{"compound": "Sr5N2Se2", "space_group": "C2/m", "system": "at 2 GPa", "method": "PBEsol", "conduction-band effective mass [mₑ]": 0.24}
{"compound": "RbCoF3 (rubidium cobalt fluoride)", "space_group": "P4/mmm", "system": "using the KCoF3 cell parameters", "method": "optB86b-vdW", "electronic density of states near the Fermi level (within about 0.4 eV) [states/eV per atom]": 0.704, "largest local spin magnetic moment μ_spin [Bohr magnetons]": 2.637, "experiment": "unstrained RbCoF3 (phase not stated): ordered moment 3 μB (for Co, 4.2 K)"}
{"compound": "La3TiO", "space_group": "Pm-3m", "method": "PBEsol+DMFT", "long-time d-shell moment in the paramagnet (maximum over sites) [Bohr magnetons]": 0.671, "max. d-shell μ_inst [Bohr magnetons]": 1.781, "m*/m_band": 1.342}
{"compound": "Pt6GeSi2", "space_group": "Fmmm", "method": "r2SCAN", "electronic density of states near the Fermi level (within about 0.2 eV) [states/eV per atom]": 0.248}
{"compound": "Hf4TaC5", "space_group": "I4/m", "method": "LDA", "computed energy gap [eV]": 0.00}
{"compound": "Sn3MgS4", "space_group": "Pm-3m", "method": "PBEsol", "mean atomic volume [Å^3/atom]": 22.4}
{"compound": "BaNiBiO6", "space_group": "P312", "method": "SevenNet-0 (machine-learned potential)", "frequency of the lowest Γ-point optical mode (negative values denote imaginary frequencies) [cm-1]": 86.56}
{"compound": "LiH2I", "space_group": "P21/m", "system": "+0.75% biaxial strain in the (001) plane", "method": "PET-MAD-S 1.6+D3(BJ) (machine-learned potential)", "mean atomic volume [Å^3/atom]": 19.1}